At the rMS-RPBEl level, La2RuGe [Amm2] shows a density of states within about 0.2 eV of the Fermi level of 0.647 states/eV per atom and a mean Fermi velocity of 3.506 10⁵ m/s. According to DFT-LDA, ScTiCu4SiAl [P4/mmm] has a density of states within about 0.2 eV of the Fermi level of 0.354 states/eV per atom. According to TPSS, AlB2-type MgB2 has a density of states within about 0.2 eV of the Fermi level of 0.231 states/eV per atom and a mean Fermi velocity of 8.268 10⁵ m/s. At the r2SCAN meta-GGA level, ordered ZnSe0.2Te0.8 [R-3m] (remark: doubtful) shows a density of states within about 0.2 eV of the Fermi level of 0.365 states/eV per atom. At the N12-SX level, WC-type ZrTe (+1.5% [11-20] uniaxial strain) shows a density of states within about 0.2 eV of the Fermi level of 0.079 states/eV per atom, an energy relative to the unstrained cell of 1.712 meV/atom and a uniaxial stress, positive in tension of 1.466 GPa. At the PBEsol+D3(BJ) level, AgSn3 [P4/mmm] shows a density of states within about 0.2 eV of the Fermi level of 0.452 states/eV per atom and a mean Fermi velocity of 10.17 10⁵ m/s. At the DFT (PBEsol) level, PtGeSi [P-62m] shows a density of states within about 0.2 eV of the Fermi level of 0.342 states/eV per atom, a shear modulus (Hill average) of 20.64 GPa, a Young's modulus (Hill average) of 58.53 GPa, an elastic constant C11 of 196.4 GPa, an elastic constant C12 of 134.7 GPa and an elastic constant C13 of 96.67 GPa. According to DFT (PBEsol), VPd2Au [P4/mmm] has a density of states within about 0.2 eV of the Fermi level of 0.844 states/eV per atom, a mean Fermi velocity of 4.260 10⁵ m/s, a shear modulus (Hill average) of 64.70 GPa, a Young's modulus (Hill average) of 175.1 GPa, an elastic constant C11 of 319.5 GPa and an elastic constant C12 of 122.5 GPa. According to AM05, RuSi2 [Fm-3m] has a density of states within about 0.2 eV of the Fermi level of 0.730 states/eV per atom and a mean Fermi velocity of 5.692 10⁵ m/s. At the DFT-LDA level, Al5P3BiSb [R3m] shows a density of states within about 0.2 eV of the Fermi level of 0.077 states/eV per atom. According to HSE06 hybrid DFT, Ti3WPd2 [Cmmm] (under an applied pressure of 4.5 GPa) has a density of states within about 0.2 eV of the Fermi level of 0.706 states/eV per atom. At the SCAN level, HfRuIr6 [P4/mmm] shows a density of states within about 0.2 eV of the Fermi level of 0.694 states/eV per atom. At the DFT (PBEsol) level, ZrAgSn [P6_3mc] shows a density of states within about 0.2 eV of the Fermi level of 0.356 states/eV per atom, a shear modulus (Hill average) of 53.98 GPa, a Young's modulus (Hill average) of 139.5 GPa, an elastic constant C11 of 200.9 GPa, an elastic constant C12 of 94.52 GPa and an elastic constant C13 of 72.42 GPa. According to r2SCAN meta-GGA, Ag8In [I4/mmm] has a density of states within about 0.2 eV of the Fermi level of 0.270 states/eV per atom. At the DFT-LDA level, ordered Nb0.5Ta0.5Mo2 [Cmmm] (shear strain of +4.5% between the [100] and [001] directions) shows a density of states within about 0.2 eV of the Fermi level of 0.463 states/eV per atom, an energy relative to the unstrained cell of 15.12 meV/atom and a shear stress of 6.759 GPa. At the DFT (PBEsol) level, Ta2MoVC4 [Pmm2] shows a density of states within about 0.2 eV of the Fermi level of 0.773 states/eV per atom, a shear modulus (Hill average) of 157.0 GPa, a Young's modulus (Hill average) of 404.1 GPa, a Poisson's ratio (Hill average) of 0.287, a longitudinal speed of sound in a polycrystal of 6.908 km/s and a transverse speed of sound in a polycrystal of 3.773 km/s. According to WC, Hg3S2Se [Immm] (in the Cd3S2Se lattice) has a density of states within about 0.2 eV of the Fermi level of 0.438 states/eV per atom. According to WC, Sr4Cd [Pm-3m] has a density of states within about 0.2 eV of the Fermi level of 0.967 states/eV per atom, a shear modulus (Hill average) of 4.55 GPa, an elastic constant C44 of 3.29 GPa and a transverse speed of sound in a polycrystal of 1.170 km/s. According to DFT-LDA, FeN2 [Pnnm] (on the lattice of RuN2) has a density of states within about 0.2 eV of the Fermi level of 1.053 states/eV per atom, a spin polarisation near the Fermi level of -59.37 % and a largest spin moment on one atom of 0.512 μB. According to WC, MoPt2-type VPt2 has a density of states within about 0.2 eV of the Fermi level of 0.694 states/eV per atom and a mean Fermi velocity of 4.596 10⁵ m/s. At the DFT (PBEsol) level, TaSb4 [C2/c] shows a density of states within about 0.2 eV of the Fermi level of 0.461 states/eV per atom. At the HSE06 hybrid DFT level, rutile-type RuO2 shows a density of states within about 0.2 eV of the Fermi level of 0.182 states/eV per atom. According to r²SCAN+SOC, W3Ru [Immm] has a density of states within about 0.2 eV of the Fermi level of 0.757 states/eV per atom and a mean Fermi velocity of 4.307 10⁵ m/s. According to DFT-LDA, Ti2HfNbC4 [P4mm] (on the lattice of Ti2TaNbC4) has a density of states within about 0.2 eV of the Fermi level of 0.253 states/eV per atom. According to DFT-LDA, Zr2NbNi2 [Immm] has a density of states within about 0.2 eV of the Fermi level of 1.173 states/eV per atom. According to DFT-LDA, MgAgInGa [Cm] has a density of states within about 0.2 eV of the Fermi level of 0.278 states/eV per atom and a mean Fermi velocity of 9.835 10⁵ m/s. According to DFT-LDA, PbSi3 [P-6m2] has a density of states within about 0.2 eV of the Fermi level of 0.191 states/eV per atom. At the r2SCAN meta-GGA level, Ir3Ge [I4/mcm] (in the Ir3Si lattice) shows a density of states within about 0.2 eV of the Fermi level of 0.529 states/eV per atom. At the DFT (PBEsol) level, GaAl3N3As [Cm] (under an applied pressure of 2 GPa) shows a density of states within about 0.2 eV of the Fermi level of 0.093 states/eV per atom. At the MS2 level, CuIn2SnBi [P3m1] (in the AuIn2SnBi lattice) shows a density of states within about 0.2 eV of the Fermi level of 0.504 states/eV per atom. At the HSE06 hybrid DFT level, Zr4N2SbS [P-6m2] shows a density of states within about 0.2 eV of the Fermi level of 0.274 states/eV per atom. At the DFT-LDA level, RuIrNiAl3 [P3m1] (in the RuCoNiAl3 lattice) shows a density of states within about 0.2 eV of the Fermi level of 0.400 states/eV per atom.